Simulation summary

## single Re atom on freestanding 1T-HfSe2 monolayer with two Se vacancies at nearest sites on opposite faces, transition-state structure for through-plane migration across the sheet
r²SCAN+rVV10 results
remark: the spin state depends on the k-mesh
site-projected moment of Re (Hirshfeld scheme): 0.08 μ_B
N↑ − N↓: 1 μ_B